Crystal; Functional; Remark; Result
single Ir atom adsorbed on the Cu(111) surface at a biaxial tensile strain of 3%; transition-state theory on RPBE with r2SCAN+rVV10's prefactor; "not checked against measurements; functionals disagree on its spin"; k_hop per path along the easiest direction (T = 25 °C) 7.5e+10 s⁻¹
single Co adatom on H/Ru(0001) (θ_H = 1 ML in fcc hollows); transition-state theory on r2SCAN+rVV10; this method missed its lab check on barriers; "k_hop per path along the easiest direction (T = 25 °C) 520000 s⁻¹; k_hop per path along the easiest direction (T = 100 °C) 1.2e+07 s⁻¹; k_hop per path along the easiest direction (T = 250 °C) 4.7e+08 s⁻¹; k_hop per path along the easiest direction (T = 400 °C) 3.5e+09 s⁻¹"